First-principles data

| compound | symmetry | case | functional | remark | result |
|---|---|---|---|---|---|
| AgPt3 | Cmmm, #65 | [001] axis strained uniaxially by -1% | PET-OMat-S (machine-learned potential) | - | elastic strain energy 1.181 meV atom⁻¹; σ (uniaxial, tension positive) -2.465 GPa |
| ZnMgPI | P3m1, #156 | +1.6% (0001) biaxial strain | DFT (r2SCAN) | - | elastic strain energy 4.166 meV atom⁻¹; mean in-plane stress σ∥ (positive = tensile) 1.478 GPa |
| Pt2SSe3 | - | sheet, biaxial in-plane strain ε = -1% | GFN1-xTB (tight binding) | - | elastic strain energy 1.707 meV atom⁻¹; avg. in-plane σ2D (tension > 0) -0.713 N/m |
| Al2GaAsSb2 | P3m1, #156 | +2% (11-20) biaxial strain | DFT (PBE) | - | elastic strain energy 7.230 meV atom⁻¹; mean in-plane stress σ∥ (positive = tensile) 2.087 GPa |
| Ca3CdF8 | Cmmm | -3% uniaxial strain along [001], other dimensions held | DFT (PBE) | - | elastic strain energy 6.218 meV atom⁻¹; σ (uniaxial, tension positive) -4.177 GPa |
| ZnCdS2 | P-4m2, #115 | [100] axis strained uniaxially by -4.5% | DFT (PBE) | - | elastic strain energy 10.53 meV atom⁻¹; σ (uniaxial, tension positive) -3.160 GPa |
| Ni4ZrAs2 | P42/mnm, #136 | +1% (001) biaxial strain | PET-MAD-S 1.6 (machine-learned potential) | - | elastic strain energy 1.617 meV atom⁻¹; mean in-plane stress σ∥ (positive = tensile) 1.937 GPa |
| Co3Fe4Mn | Cmm2, #35 | -1.5% (001) biaxial strain | DFT (PBE) | doubtful | elastic strain energy 6.180 meV atom⁻¹ |
| C15 Bi2K | - | (001)-plane biaxial strain: +3.6%, cell clamped out of plane | PBE+D3(BJ) | doubtful: the k-mesh, or the interpolation on it, may be too coarse | elastic strain energy 17.15 meV atom⁻¹; mean in-plane stress σ∥ (positive = tensile) 2.055 GPa |
| PtLi2C2 | P-3m1, #164 | uniaxial strain ∥ [11-20]: +1%, transverse dimensions constant | SevenNet-0 (machine-learned potential) | - | elastic strain energy 0.213 meV atom⁻¹; σ (uniaxial, tension positive) 0.471 GPa |
| Mo3WSe8 | P-6m2, #187 | [0001]–[11-20] shear strain: +1.5% | r²SCAN+D3(BJ) | - | elastic strain energy 0.239 meV atom⁻¹; shear stress τ 0.247 GPa |
| ScInSi2O7 | C2 | +1.5% shear strain between [010] and [001] | DFT (PBE) | - | elastic strain energy 0.750 meV atom⁻¹; shear stress τ 1.260 GPa |